Simulation summary

SiBr2Cl2 adsorbate on a Si/Ti-terminated (131) slab of C54-type TiSi2 (bulk axes a < b < c)
functional: r2SCAN+rVV10//rev-vdW-DF2
remark: the same calculation in rev-vdW-DF2 missed its lab check; some starts fell apart, so it may be short-lived
E_ads (negative if bound): -0.86 eV
E_form using HCl, SiH4, HBr and H2 gases as references: -4.07 eV

cubic Al (Fm-3m, cubic), Ta_Al at the (111) intrinsic stacking fault, relative to its site in the bulk
functional: r2SCAN (VASP)
remark: not checked against measurements; the reference site may not be converged
relative energy of the site with local hexagonal stacking at a distance of 1.2 Å from the middle of the fault: -0.114 eV
segregation energy in a cubic-stacked layer 3.5 Å from the fault centre: -0.029 eV
segregation energy in a cubic-stacked layer 5.8 Å from the fault centre: -0.009 eV
segregation energy in a cubic-stacked layer 10.4 Å from the fault centre: -0.066 eV

amorphous Ga-Zn oxide (Ga:Zn = 5:1), Ga atom (neighbours O at 1.79, 1.83, 1.89 and 1.89 Å; nearest metal Ga at 3.00 Å; 4.53 Å from the defect) at an O vacancy holding one H (charge 0; as H on metal; the missing O was bonded to 2 Ga and 1 Zn; nearest metals Ga at 1.8 Å, Ga at 2.0 Å, Zn at 2.4 Å, Ga at 3.1 Å and Ga at 3.1 Å)
functional: r2SCAN
remark: a learned potential made the glass; this form is never the stable one in HSE06
s-channel spin population in the atom's projector augmented-wave sphere: 0.003 electrons
p spin population ρ_p inside the atom's PAW sphere: 0.004 electrons
on-site d spin population (PAW sphere): 0.001 electrons

the gas-phase dissociation CoOI2 → CoI2 + O
functional: CCSD(T)//ωB97X-D3(BJ)
remark: not checked against measurements; a ground state's spin is unsure
D_0: 1.95 eV

alpha-Al2O3, vacancy-silicon pair (V_O–Si_Al), charge -2, spin 1/2, about C1 symmetry, nucleus: O with 4 Al at 1.85 to 1.97 Å, 2.96 Å from the atom with the most spin
functional: r2SCAN on HSE06 geometries
remark: in a test radical the isotropic part was over 25% off the all-electron value
Fermi contact hyperfine coupling a_iso of ¹⁷O: -36.6 MHz
A_dip(¹⁷O) (A∥ = A_iso + 2A_dip): -3.45 MHz

Ru(0001)-(2×2) with 0.25 ML of O in hcp sites, C atom (in C7H9; bonded to 2 H and 2 C) of the adsorbed product of the step Ru(EtCp)2 → Ru(EtCp)* + EtCp*, coverage 0.99 per nm²
functional: r2SCAN ΔSCF on r2SCAN+rVV10 geometries
remark: its lab check passed, but had no case like this; the product may have lower forms
Fermi-referenced C 1s XPS binding energy calibrated to a single measured peak: 284.88 eV

polar orthorhombic HfO2 (space group 29) with cation-site Mn at 6.25% and compensating O vacancies on 3.12% of the O sublattice, stress-free, one quasi-random Hf30Mn2O62 cell
functional: r2SCAN+rVV10
effective coordination number (ECN) of Mn: 5.5
mean bond length at Mn sites: 2.164 Å
effective coordination number (ECN) of Hf: 6.6
mean bond length at Hf sites: 2.124 Å
effective coordination number (ECN) of O: 3.4
mean bond length at O sites: 2.125 Å

cubic W (Im-3m, cubic), titanium on a lattice site (Ti_W)
functional: r2SCAN
remark: not checked against measurements
dissolution energy of Ti, referenced to bulk Ti: -0.81 eV

a-InGaZnO (In:Ga:Zn = 1:1:2), Zn atom (neighbours O at 1.88, 1.93 and 2.16 Å; H at 1.67 Å; nearest metal In at 3.00 Å; 1.67 Å from the defect) at interstitial H (charge -1; as H on metal; nearest metals Zn at 1.7 Å, Zn at 1.9 Å, In at 2.2 Å, Zn at 2.7 Å and Ga at 3.5 Å)
functional: HSE06 on r2SCAN geometries
remark: such values missed their lab check; a learned potential made the glass; usually not the lowest form at this charge
C_Q(⁶⁷Zn): 31.5 MHz
quadrupolar asymmetry parameter η_Q: 0.41

Cu2O(100) surface bearing 5.6 bridging OH groups per nm², representing the native oxide of copper, reaction O-H* + HfCl4 → O-HfCl3* + HCl at a full inhibitor layer of acetylacetone (enol) (bound by Hacac + OH* → C5H7O2* + H2O; 2.8 per nm²), 1.43 nm² cell
functional: r2SCAN+rVV10
Bader partial charge on the reacting O atom in the transition-state structure: -1.24 e
Bader partial charge on the reacting H atom in the transition-state structure: 0.38 e
Bader partial charge on the reacting Hf atom in the transition-state structure: 2.56 e
Bader partial charge on the reacting Cl atom in the transition-state structure: -0.40 e

HCOOH on an a-SiO2 slab with a surface density of 4.1 F per nm², coverage 0.69 per nm², intact
functional: RPBE-D3//r2SCAN+rVV10
remark: not checked against measurements; one small patch, and a learned potential made the glass; the surface is metastable, as it has a lower form
adsorption energy E_ads (negative = exothermic): -0.24 eV

hydroxylated wurtzite ZnO(0001) with a bridging OH density of 5.6 × 10¹⁴ cm⁻², surface Zn atom (bonded to 4 O; 1.3 Å below the adsorbate-free surface's top heavy atom; one of 2 alike) beside reacted HBr (split into Br (on Zn) and H (on O)), coverage 0.92 per nm²
functional: r2SCAN on r2SCAN+rVV10 geometries
remark: the slab has an unscreened polarization field; other products may be lower
Bader charge on Zn in the ground state: 1.28 e
Q_Bader of Zn (final state, incl. core-hole charge): 1.85 e
CLS_max − CLS_min for Zn 2p3/2 over like atoms (initial state): 0.08 eV